## a-Al42.86O42.86N14.29, point defect Cu_i, averaged over sites
HSE results
remark: this method missed its lab check in oxides; a learned potential made the glass
vertical transition level (-1 → 0) relative to the valence band maximum: 1.93 eV
vertical CTL (-1 → 0) depth from the CBM: 2.65 eV

## a-La20Al20O60, point defect Se_Al, averaged over sites
HSE results
remark: this method missed its lab check; a learned potential made the glass; only 3 of 6 sites gave a value
vertical transition level (+3 → +2) relative to the valence band maximum: 4.52 eV
vertical CTL (+3 → +2) depth from the CBM: 0.77 eV

## a-Si42.86N57.14, point defect Co_Si, averaged over sites
HSE results
remark: this method missed its lab check in oxides; a learned potential made the glass; only 2 of 6 sites gave a value
vertical transition level (-2 → -3) relative to the valence band maximum: 5.07 eV
vertical CTL (-2 → -3) depth from the CBM: -0.77 eV

## a-Ti33.33O66.67, point defect Pt_i, averaged over sites
HSE results
remark: this method missed its lab check; a learned potential made the glass
vertical transition level (0 → +1) relative to the valence band maximum: 1.44 eV
vertical CTL (0 → +1) depth from the CBM: 2.80 eV

## amorphous WO3, Cr on W's site, mean over sites
HSE results
remark: this method missed its lab check; a learned potential made the glass; only 3 of 6 sites gave a value
vertical transition level (-2 → -3) relative to the valence band maximum: 3.77 eV
vertical CTL (-2 → -3) depth from the CBM: -0.03 eV

## a-In40O60, point defect Ni_i, averaged over sites
HSE results
remark: this method missed its lab check; a learned potential made the glass; only 2 of 6 sites gave a value
vertical transition level (+4 → +3) relative to the valence band maximum: 1.28 eV
vertical CTL (+4 → +3) depth from the CBM: 0.88 eV

## a-Ga40O60, point defect Cu_Ga, averaged over sites
HSE results
remark: this method missed its lab check; a learned potential made the glass; only 3 of 6 sites gave a value; often inside a band
vertical transition level (-1 → -2) relative to the valence band maximum: 5.19 eV
vertical CTL (-1 → -2) depth from the CBM: -1.46 eV

## a-La18.18Si18.18O63.64, point defect Ag_i, averaged over sites
HSE results
remark: this method missed its lab check; a learned potential made the glass; only 3 of 6 sites gave a value; often inside a band
vertical transition level (+2 → +3) relative to the valence band maximum: -0.84 eV
vertical CTL (+2 → +3) depth from the CBM: 6.62 eV

## a-Zr18.18Al18.18O63.64, point defect Co_i, averaged over sites
HSE results
remark: this method missed its lab check; a learned potential made the glass; only 3 of 6 sites gave a value
vertical transition level (+4 → +3) relative to the valence band maximum: 1.28 eV
vertical CTL (+4 → +3) depth from the CBM: 4.05 eV

## a-La40O60, point defect C_La, averaged over sites
HSE results
remark: this method missed its lab check; a learned potential made the glass; only 2 of 6 sites gave a value
vertical transition level (0 → -1) relative to the valence band maximum: 4.20 eV
vertical CTL (0 → -1) depth from the CBM: 0.54 eV